First-principles data

At the r2SCAN+rVV10 level, a surface O atom (bonded to 2 H and In; donating 2 H bonds to O; 0.7 Å above the adsorbate-free surface's top heavy atom) beside reacted hexafluoroacetylacetone (enol) (split into C5HF6O2 (on In) and H (on O)) on hydroxylated bixbyite In2O3(111) surface with 3.4 bridging OH groups per nm² (adsorbed at an areal density of 0.56/nm²) (remark: other products may be lower) shows a shortest O-H bond distance of 0.97 Å, a length of the longest oxygen–hydrogen bond of 0.99 Å, an oxygen–indium bond length of 2.29 Å and a shortest H···O distance as hydrogen-bond donor of 1.75 Å.

According to r2SCAN+rVV10, a surface O atom (bonded to 2 H and Zr; donating an H bond to O; 0.5 Å above the adsorbate-free surface's top heavy atom) beside reacted 2,2,6,6-tetramethyl-3,5-heptanedione (enol) (split into C11H19O2 (on Zr) and H (on O)) on OH-terminated m-ZrO2(-111) (4.5 bridging OH nm⁻²) (adsorbed at an areal density of 0.56/nm²) (remark: other products may be lower) has a shortest O-H bond distance of 0.96 Å, a length of the longest oxygen–hydrogen bond of 1.00 Å, an oxygen–zirconium bond length of 2.30 Å and a H···O distance of the donated hydrogen bond of 1.61 Å.